## AgIn (P21/m)
HSE06 results
DOS within ~0.2 eV of E_F: 0.269 states/eV per atom
mean magnitude of the group velocity on the Fermi surface: 11.90 10⁵ m/s

## BaCd (Pm-3m), (110) surface, t_film = 11.7 Å
TASK results
DOS within ~0.2 eV of E_F: 0.953 states/eV per atom